Calculated properties

## hexagonal Hf4AsN2S (space group P-6m2)
r2SCAN+SOC results
average DOS within approximately ±0.2 eV of the Fermi level: 0.354 states/eV per atom

## orthorhombic ZnCd4SeTe4 (space group Imm2)
r2SCAN results
electron effective mass: 0.09 m_0

## trigonal In2AlN3 (space group P-3m1)
r2SCAN results
lowest ω_opt(Γ) (< 0 if imaginary): 115.9 cm-1
directionally averaged lattice thermal conductivity κL at 300 K: 8.094 W/mK
κ_lat ⊥ c at 300 K: 7.654 W/mK
lattice contribution to the c-axis thermal conductivity at 300 K: 8.975 W/mK
directionally averaged lattice thermal conductivity at 300 K without isotope scattering: 8.100 W/mK

## Pb5Se3Te2 (space group Immm)
GFN1-xTB (tight binding) results
mean atomic volume: 27.6 A^3/atom

## tetragonal Cu3AgCl4 (space group I-42m), -1.6% biaxial strain in the (001) plane
r2SCAN results
lowest ω_opt(Γ) (< 0 if imaginary): 10.23 cm-1

## tetragonal Ba2AuAlO4 (space group P4/mmm)
MACE-MPA-0 (machine-learned potential) results
bulk elastic modulus: 93 GPa

## tetragonal LaSc2Ga3 (space group P4/mmm), -0.8% biaxial strain in the (001) plane
HSE06 results
average DOS within approximately ±0.2 eV of the Fermi level: 0.360 states/eV per atom
elastic strain energy: 0.916 meV/atom
mean in-plane stress σ∥ (positive = tensile): -0.885 GPa

## monoclinic Ta2TiN3 (space group Cm)
HSE06 results
formation energy: -1.34 eV per atom

## monoclinic Ag2B2SSe3 (space group C2)
PBEsol results
formation energy: -0.12 eV per atom

## tetragonal MgZnCuInS4 (space group I-4)
PBEsol results
remark: without LO-TO splitting
highest-frequency Γ mode without LO–TO splitting: 350 cm-1

## monoclinic InBr2 (space group C2/m)
HSE06+D3 results
computed energy band gap: 3.20 eV

## rhombohedral BaCuZnIn (space group R3m)
HSE06 results
remark: without LO-TO splitting
highest-frequency Γ mode without LO–TO splitting: 163 cm-1

## Ba4P2O (space group Cmce)
optB88-vdW results
computed lowest direct bandgap: 1.234 eV

## tetragonal MnZnO2 (space group P-4m2)
LDA results
average DOS within approximately ±0.4 eV of the Fermi level: 0.206 states/eV per atom
spin polarization P close to the Fermi level: 86.17 %
largest local magnetic moment (spin contribution): 4.253 μB
energy of mixing ΔE_mix (reference states: ZnO and MnO, both in space group F-43m): 4.349 meV/atom

## orthorhombic Hf5Mo (space group Cmmm)
PET-MAD-S 1.6 (machine-learned potential) results
Voigt–Reuss–Hill shear modulus: 56.62 GPa
VRH-averaged elastic modulus E: 143.3 GPa
ν (Hill average): 0.265
polycrystalline longitudinal elastic wave velocity vl: 3.699 km/s
transverse wave speed cT in a polycrystalline solid: 2.090 km/s
Debye temperature (elastic): 250.4 K

## rhombohedral CNH6F (space group R3m), +1% biaxial strain in the (0001) plane
rVV10 results
lowest ω_opt(Γ) (< 0 if imaginary): 130.5 cm-1

## tetragonal Cs2RbTlCl4 (space group I4/mmm)
TASK results
computed energy band gap: 6.01 eV

## HfZrMn2Fe2P4 (space group C222)
PBEsol+DMFT results
computed energy band gap: 0.00 eV

## tetragonal Sc2RuPd (space group P4/mmm)
WC results
average DOS within approximately ±0.2 eV of the Fermi level: 0.314 states/eV per atom
mean magnitude of the group velocity on the Fermi surface: 4.944 10⁵ m/s

## trigonal LaSc2NS2 (space group P-3m1)
HSE06 results
formation energy: -1.98 eV per atom

## orthorhombic CsPbBr3 (space group Pnma), -1.2% uniaxial strain along [100]
r2SCAN results
maximum first-shell Pb–neighbour separation r_max: 3.245 Å
mean ε_trans: 0.394 %

## triclinic CdAlInSeTe3 (space group P1)
PBEsol results
electron effective mass: 0.13 m_0

## monoclinic HgZnSe2 (space group Cm)
r2SCAN+SOC results
formation energy: -0.55 eV per atom

## trigonal TlAlPAs (space group P3m1)
MACE-MPA-0 (machine-learned potential) results
Voigt–Reuss–Hill shear modulus: 23.64 GPa
VRH-averaged elastic modulus E: 62.96 GPa
elastic constant C11: 96.81 GPa
elastic constant C12: 48.86 GPa
elastic constant C13: 39.48 GPa
elastic constant C33: 112.7 GPa